First-principles data

PBEsol on rescaled r²SCAN geometries predicts that one additional O atom incorporated in an amorphous Ni₅₀Zr₅₀ matrix (single cell, most stable site, Zr neighbors at 2.25, 2.26, 2.27, 2.34, 2.34, 2.39 Å, ZPE not included) (remark: not checked against measurements; a site's energy may be too low, if the glass itself settled; a most stable site has a host atom moved to another place, and a lower one may have been missed; a learned potential made the glass) has an incorporation energy per atom at the most stable site (triplet O₂ gas reference) of -5.05 eV.
rev-vdW-DF2 predicts that the band of the Mo-O stretch of O bonded to Mo (one mode per cell) at the reacting site after the step O-H* + O-MoOCl3* → (O)2MoOCl2* + HCl (earlier: MoOCl4 binds at O-H and loses Cl as HCl) on amorphous SiO₂ with a surface OH density of 4.1 nm⁻² (cell area 1.5 nm²) (remark: such values missed their lab check in r2SCAN+rVV10; one small patch, and a learned potential made the glass; the product may have lower forms) has a harmonic vibrational wavenumber ν̃ of 1024 cm⁻¹.
DD-RSH-CAM predicts that a substitutional Pb impurity at the Al site in monoclinic Al₇BN₈ in #8 (ordered alloy, Wyckoff position 4b, coordinated by 4 N at an average distance of 1.90 Å) has a d_min(Pb–N), q = -3 of 2.19 angstrom and a magnitude of the Pb displacement from its lattice site for defect charge -3 of 0.20 angstrom.
r2SCAN gives B on Al's site next to Si on Al's site in wurtzite AlN in P63mc (charge +1, C1 symmetry, local vibrational mode: the 2nd highest of 4) (remark: may lie within the host's longitudinal optical band) a ¹¹B→¹⁰B isotope shift of the harmonic frequency for the defect's B atom of 24.2 cm⁻¹.
PBEsol ΔSCF on r²SCAN+rVV10 geometries gives a C atom (in CH3; bonded to 3 H, and to Si of the surface; one of 2 alike) of reacted AlMe2(OiPr) (split into Al (on N), 2 × CH3 (on Si) and C3H7O (on Si)) on bare β-Si3N4(0001) (coverage 0.67 per nm²) (remark: not checked against measurements; the surface is metastable, as it has a lower form; other products may be lower) a C 1s XPS chemical shift vs. gas-phase DMAI (its C bonded to 3 H and Al) of -0.12 eV.
HISS gives a substitutional C impurity at the O site in c-In₂O₃ (N↑ − N↓ equivalent to 0 μB at q = +6 and 1 μB at q = +5) (remark: it has rearranged away from the named sites; one charge is never the lowest (negative U); an unsure charge correction; from an extrapolated curve; such values missed their lab check) an E(q = +5, Req of q = +6) − E(q = +5, Req of q = +5) of 0.78 eV and a Huang-Rhys parameter for charge state +5, from the relaxed geometry of charge state +6 of 33.
r2SCAN gives W_Si–V_Si defect complex in tetragonal WSi₂ in #139 (remark: not checked against measurements; uses lower magnetic states in which it wasn't relaxed; may not be converged with the cell's size) a complex binding energy (energy cost of separating the pair) for Si vacancy and W on Si's site of 1.84 eV.
rev-vdW-DF2 predicts that an ordered monolayer of the alcohol C12H26O (R-OH → RO* + ½ H2, R = dodecyl) on clean platinum (111) surface (5 molecules per square nanometre, with 1 in the computational cell) (remark: this kind of calculation missed its lab check; such tilts were far too large) has a polar angle of the tail axis measured from the substrate normal of 34 °.
r²SCAN-D4//ωB97X-D3(BJ) predicts that the gas-phase protolysis Cu(iPr-amd) + HN(CH3)2 → Cu(N(CH3)2) + HiPr-amd (HiPr-amd: N,N'-diisopropylacetamidine, iPr-amd: N,N'-diisopropylacetamidinate) (remark: the same calculation in ωB97M-V missed its lab check on activation energies; the saddle lies below the separated products) has an activation enthalpy at 298 K relative to the separated reactants on the singlet surface of -110.7 kJ mol⁻¹.
PBEsol gives beryllium-doped wurtzite ZnO (8.33% of cation sites) ((0001) film with εxx = εyy = +3% in the film plane, one Zn₄₄Be₄O₄₈ SQS supercell, all dipoles reversed together via the layered hexagonal structure) (remark: not checked against measurements) an activation barrier for ferroelectric switching of 133.3 meV per formula unit, an energy of the polarization-reversed state with respect to the starting state, for a fixed dopant arrangement of 0.1 meV per formula unit and a switched charge density along c divided by two (Ps) of 76.0 μC/cm2.
RPBE//r²SCAN+rVV10 gives the reaction Cl* + SiH3* → SiH3Cl (ligand's removal by a reducing agent's fragment; following SiH3Cl → SiH3* + Cl*; the grafted Si is bonded to one Al of the surface) on pristine Al(111) surface (1.10 nm² surface cell) (remark: not checked against measurements; its electronic state is in doubt) an energy of reaction to the adsorbed products (desorption not included) of 0.28 eV and an E_des of the gaseous product of -0.11 eV.
optB86b-vdW on r²SCAN geometries gives Mg impurity in hexagonal Os in #194 (remark: the same calculation in r2SCAN missed its lab check on differences between solutes) an equilibrium vacancy-mechanism diffusion activation energy Q, measured from its lowest-energy site of 6.03 eV.
r²SCAN molecular dynamics predicts that the recoil ejection of MoN from the surface of N-modified Mo(100) (1.3 N nm⁻² added to the bare surface) (outward-normal kick to the whole MoN group incl. shared ligands, 9 Mo-Mo and 4 N-Mo bonds to the surface, Mo 0.60 Å below the highest atom, 0.79 nm² cell, 0 K, single trajectory at 8.047 eV recoil, departing fragment = kicked atoms plus ligands still attached, minus any that broke away) has a fragment magnetic moment from atomic-sphere integration, t = 190.84 fs of 4.54 μ_B and a fragment magnetic moment from atomic-sphere integration, t = 202.06 fs of 4.55 μ_B.
ωB97M-V/SMD//B3LYP-D4 predicts that Zr(OH)₃–OZr(OH)₃ + H2O (aqueous Zr–O cleavage, ZrO₂ cluster model) (model with 4 extra explicit waters, bond hydrolysis in pure water) (remark: this method missed its lab check; the change with temperature is unreliable; the metal has fewer neighbors than in many solids, so may react far more easily than its film; the metal may hold too few waters; ωB97M-V's barriers on metals are below measured ones; forms with a further bridge, which can be much lower, were left out) has a ΔG‡ at 80 °C (maximum rise in G from the reactants or any prior minimum) of 51.7 kJ mol⁻¹, a log10 k (Eyring, per bond, k in s⁻¹, 80 °C, pure water) of 5.2, a ΔG‡ at 160 °C (maximum rise in G from the reactants or any prior minimum) of 52.9 kJ mol⁻¹ and a log10 k (Eyring, per bond, k in s⁻¹, 160 °C, pure water) of 6.6.
rev-vdW-DF2 with HSE06 band edges predicts that P on As's site in Al2SbAs in P-4m2 (an ordered alloy, with the pure elements as reservoirs) (remark: not checked against measurements) has an E_form (EF at midgap) of -0.17 eV and a thermodynamically stable charge state at EF = E_VBM + Eg/2 of 0.00 e.
RPBE//rev-vdW-DF2 predicts that the reaction Ni(iPr-dad)2(g) + 1/2 [Al(N(CH3)2)3]2(g) → NiAl(s) + 2 iPr-dad(g) + 3/2 HN(CH3)2(g) + 3/2 CH3NCH2(g) (iPr-dad: 1,4-diisopropyl-1,4-diazabutadiene) (remark: this method missed its lab check, putting depositions too far uphill) has an electronic reaction energy ΔEr of 0.66 eV, a reaction free energy ΔG(T = 200 °C, pi = 1 bar for each gas) of -2.71 eV, a reaction free energy ΔG(T = 300 °C, pi = 1 bar for each gas) of -3.36 eV and a reaction free energy ΔG(T = 400 °C, pi = 1 bar for each gas) of -4.00 eV.
optB88-vdW//rev-vdW-DF2 gives the reaction Ru(Me-amd)2(CO)2* → Ru(CH3NC(CH3)NCH2)(Me-amd)(CO)2* + H* on Ru(10-15) precovered with 10.6 B per nm² (1.69 nm² cell, Me-amd: N,N'-dimethylacetamidinate) (remark: the same calculation in rev-vdW-DF2 missed its lab check on clean surfaces' barriers; the surface itself rearranges; a bond is so stretched that an adsorbate may be little more than its pieces; the barrier may be far too high, as the path may not begin at the reactant's lowest pose; the search may have missed a lower arrangement of the layer) a barrier height from the adsorbed reactant to the transition state of 0.81 eV.
ωB97M-V//r²SCAN+rVV10 predicts that the reaction AsH2C(CH3)3(g) + Cl* → AsHC(CH3)3* + HCl(g) (exchange with a surface group; the molecule's H atom bonds to the surface group's Cl atom, and the rest of the molecule stays on the surface) at a surface Ga atom at the trench's edge on β2(2×4) reconstruction of otherwise bare GaAs(001) (As-H at a neighbouring site, 2.55 nm² periodic surface cell) (remark: not checked against measurements) has an E_ads of the unreacted molecule (negative = bound) of -1.20 eV, a net reaction energy including product desorption, from separated reactants to separated products of 0.25 eV, a reaction energy from separated reactants to adsorbed products, before desorption of -0.25 eV and an E_des of the gaseous product of 0.50 eV.
r²SCAN-D4//ωB97X-D3(BJ) predicts that Nb(iPr)F₄ + e⁻ → NbF₄⁻ + (CH3)2CH• (gas phase) (remark: not checked against measurements) has a thermochemical reaction threshold ΔE(0 K) of 0.76 eV.
binary-encounter-Bethe (BEB) theory on G0W0 levels//ωB97X-D3(BJ) predicts that gaseous SnEtCl (name: chloro(ethyl)tin) (remark: not checked against measurements) has a total electron ionization cross section at 70 eV of 14.3 Å², a total electron ionization cross section at 100 eV of 13.4 Å², a total electron ionization cross section at 200 eV of 10.1 Å², a total electron ionization cross section at 500 eV of 5.67 Å² and a total electron ionization cross section at 1000 eV of 3.38 Å².
LAK on r²SCAN geometries gives a Ga atom (bonded to 4 O; 2.90 Å from the defect) at an O vacancy holding two H (charge 0; as two H on metals; the missing O was bonded to 2 Ga and 1 Zn; nearest metals Ga at 1.7 Å, Ga at 1.9 Å, Zn at 2.0 Å, Ga at 3.0 Å and Ga at 3.2 Å) in a-Ga-Zn-O (cation ratio Ga:Zn = 5:1) (remark: such values missed their lab check; a learned potential made the glass) a ⁷¹Ga NMR quadrupolar coupling parameter C_Q of -21.6 MHz.
harmonic transition-state theory on optB88-vdW//rev-vdW-DF2 gives the reaction Rh(EtCp)(cod)* + H* → Rh(cod)* + EtCpH* on Rh(211) (EtCpH: 1-ethylcyclopentadiene, cod: 1,5-cyclooctadiene) (remark: the same calculation in rev-vdW-DF2 missed its lab check on barriers; the saddle is only one stage's, and another may be higher; a lower path, on which other bonds change too, may exist; the barrier may be far too high, as the path may not begin at the reactant's lowest pose; DFT didn't follow the whole path) a log10 kb (s⁻¹ per site, unit coverages) at 300 °C of -9.1.
HSE06 on r²SCAN geometries predicts that a Zn atom (bonded to 3 O and 1 H; to 3 O without the defect; 1.68 Å from the defect) at interstitial H (charge -1; as H on metal; nearest metals Zn at 1.7 Å, Zn at 1.7 Å, Zn at 2.9 Å, Zn at 3.1 Å and Zn at 3.2 Å) in a-In-Zn-O (cation ratio In:Zn = 1:5) (remark: such values missed their lab check; a learned potential made the glass; usually not the lowest form at this charge) has a ⁶⁷Zn C_Q of 19.4 MHz.
LDA gives La/W co-substituted Pca2₁ ZrO₂ (La on 6.25% of cation sites, W on 3.12% of cation sites) (cell relaxed to zero stress, single Zr₂₉La₂WO₆₄ SQS, all units switched together via the tetragonal structure) (remark: not checked against measurements) an activation barrier for ferroelectric switching of 23.5 meV per formula unit, an energy of the polarization-reversed state with respect to the starting state, for a fixed dopant arrangement of -9.5 meV per formula unit and a switched charge density along c divided by two (Ps) of 53.5 μC/cm2.
HSE06 on r²SCAN geometries predicts that a Zn atom (bonded to 4 O; 3.04 Å from the defect) at an O vacancy (charge +2; the missing O was bonded to 3 In; nearest metals In at 2.3 Å, In at 2.7 Å, In at 2.8 Å, Zn at 2.9 Å and Zn at 3.0 Å) in a-In-Zn-O (cation ratio In:Zn = 2:1) (remark: such values missed their lab check; a learned potential made the glass; includes a lasting rearrangement of the glass) has a ⁶⁷Zn C_Q of 24.1 MHz.
HSE06 predicts that a substitutional C impurity at the B site paired with a substitutional Si impurity at the B site in h-BN (at the measured lattice, charge +1, spin 1/2, about C1 symmetry, nucleus: Si with 3 N at 1.68 to 1.74 Å, part of the defect and with the most spin) (remark: the isotropic part lacks core polarization) has an isotropic ²⁹Si hyperfine parameter A_iso of -915 MHz and an anisotropic HF interaction constant b for ²⁹Si (defined by A∥ = a + 2b) of -61.8 MHz.
r²SCAN on r²SCAN+rVV10 geometries predicts that a surface Mg atom (bonded to 4 O, and to 2 F of the adsorbate; level with the adsorbate-free surface's top heavy atom; one of 2 alike) beside reacted hexafluorobutadiene (split into C4F5 (on Mg and O) and F (on Mg)) on clean MgO(100) slab (adsorbate coverage of 0.71 per nm²) (remark: other products may be lower) has a ground-state QTAIM charge of Mg of 1.69 e, an atoms-in-molecules (AIM) charge on Mg with the core vacancy present and its charge counted of 2.31 e and a spread of the Mg 2p3/2 initial-state shifts across like atoms (highest minus lowest) of 0.07 eV.
r²SCAN+rVV10 predicts that a C atom (in C12H29N3Ta; bonded to 3 H and C; 4.4 Å above the adsorbate-free surface's top heavy atom; one of 5 alike) of reacted Ta(NtBu)(NEt2)3 (split into C12H29N3Ta (on Si) and C4H10N (on Si)) on bare Si(100) in the p(2×2) buckled-dimer reconstruction (adsorbate coverage of 0.42 per nm²) (remark: other products may be lower) has a d(C–H) of 1.09 angstrom and a bond length d(C-C) of 1.52 angstrom.
r2SCAN gives an O atom (bonded to 1 Ga and 2 Zn; 3.53 Å from the defect) at an O vacancy (charge +2; the missing O was bonded to 1 In, 1 Ga and 1 Zn; nearest metals Ga at 1.9 Å, Zn at 2.1 Å, In at 3.0 Å, In at 3.1 Å and In at 3.4 Å) in a-In–Ga–Zn–O with cation ratio In:Ga:Zn = 1:2:1 (remark: not checked against measurements; a learned potential made the glass; the structure isn't a minimum in HSE06; includes a lasting rearrangement of the glass; without the cell's charged background, about 0.2 eV higher per unit of positive charge; with the core hole its sign may differ) an initial-state O 1s core-level binding energy shift relative to the O average in the defect-free film of -0.20 eV and an initial-state contribution to the O 1s binding energy shift, referenced to the same atom with no defect present of 0.17 eV.
ωB97M-V/SMD//B3LYP-D4 gives the second intermediate in the aqueous cleavage of the Si-N bond of SiF2-NH in the ring SiF2NH(SiH2NH) (a cluster model of silicon nitride) by F⁻ (3 further explicit waters, etchant at 1 mol/L, associative path; at this point: adduct) a WBI of the Si–N bond to the leaving group of 0.78, an IAO partial charge of the central Si of 1.96 e and a q_IAO(leaving N) of -1.20 e.
B2GP-PLYP-D3(BJ)//ωB97X-D3(BJ) gives the gas-phase ion-pair formation e⁻ + Sn(dmae)2 → Sn(dmae)⁺ + dmae⁻ + e⁻ (dmae: 2-dimethylaminoethoxo) (remark: not checked against measurements) a thermochemical reaction threshold ΔE(0 K) of 7.70 eV.
DD-PBE0 on HSE06 geometries gives a substitutional Fe impurity at the Ga site paired with a substitutional Li impurity at the Ga site in α-GaN (charge -2, spin 5/2, about Cs symmetry, nucleus: Ga with 4 N at 1.93 to 1.96 Å, 3.21 Å from the atom with the most spin, mean of 2 alike) (remark: the isotropic part lacks core polarization) a ⁶⁹Ga isotropic hyperfine coupling of 8.26 MHz and an anisotropic part (A∥ − a_iso)/2 of the ⁶⁹Ga hyperfine interaction of 0.87 MHz.